Simulation summary

| compound | case | theory | remark | result |
|---|---|---|---|---|
| Σ = 5 (310) symmetric tilt boundary about [001] in fcc copper decorated with substitutional bismuth | 0.20 nm² of boundary per Bi atom, tensile test along the boundary normal at T = 0 K, in-plane lattice constants held fixed, 40-site bicrystal, shortest in-plane dimension 3.6 Å, boundary separation 12 Å | r²SCAN | - | mean lateral stress (at the highest normal stress, tension positive) 6.7 GPa; shear stress on the boundary plane (at the highest normal stress) 0.0 GPa |
| am-InGaZnO<sub>4</sub> | Zn atom (bonded to 5 O; 3.82 Å from the defect) at interstitial H (charge -1; as H on metal; nearest metals In at 1.9 Å, In at 1.9 Å, Ga at 2.8 Å, Ga at 2.8 Å and Zn at 3.2 Å) | r²SCAN | such values missed their lab check; a learned potential made the glass; usually not the lowest form at this charge; includes a lasting rearrangement of the glass | QCC C_Q for Zn-67 18.5 MHz; electric-field-gradient (EFG) asymmetry η 0.24 |
| single Ir atom on freestanding 1H-phase WSe<sub>2</sub> monolayer with both Se atoms removed from each of two neighbouring columns | adsorption site, 77-atom periodic sheet | HSE06+rVV10 on r²SCAN+rVV10 geometries | - | E<sub>HOMO</sub> − E<sub>vac</sub> (atom side) -5.35 eV; E<sub>LUMO</sub> − E<sub>vac</sub> (atom side) -4.33 eV |
| 4H-CSi | carbon interstitial (C<sub>i</sub>), 4H polytype, charge -1, spin 1/2, about Cs symmetry, nucleus: C with 4 Si at 1.82 to 1.92 Å, 3.7 Å from the atom with the most spin, mean of 2 alike | PBEsol on HSE06 geometries | - | A<sub>iso</sub>(¹³C) 8.66 MHz; anisotropic ¹³C HFC A<sub>aniso</sub> (A∥ = A<sub>iso</sub> + 2A_aniso) 2.15 MHz; spin-up minus spin-down electron count in the atom's Voronoi cell 0.021 electrons |